| Compound | Symmetry | System | Theory | Result |
|---|---|---|---|---|
| Sr2MgWO6 | I4/m | (100) surface, 5.6 Å film | LDA | E_vac − E_VBM 4.8 eV |
| Ge6Si | Cm | substitutional As on the Si site (site 2 of 2), on 1 of 6 sublattice sites | MACE-MPA-0 (machine-learned potential) | ΔE_sub 0.0 eV |
| SnSSe | C2/m | sheet, 1 layer | r2SCAN+D3(BJ) | cleavage energy Ecl 0.3 J m⁻² |
| Ga2CO | P3m1 | - | PBEsol | bulk modulus B0 142 GPa |
| HfSnS4 | Imma | (110) surface plane, 10.4 Å thin film | HSE06@PBE | E_vac − E_VBM 6.9 eV |
| In2GaAs2Sb | Imm2 | (100) surface plane, 8.6 Å thin film | r2SCAN | mean distance to the closest neighbouring atom 2.548 angstrom; slab thickness between the outermost nuclei 7.243 angstrom; minimum nearest-neighbour distance 2.422 angstrom |
| cubic SrTiO3 | Pm-3m | neutral H interstitial, 40-atom cell | PBEsol | net μ_spin per cell 1 μ_B; largest local spin magnetic moment μ_spin 0.211 μ_B |
| ZrGeTe4 | Cmc2_1 | (110) surface plane, 7.7 Å thin film | PBE0@PBE | E_vac − E_VBM 5.4 eV |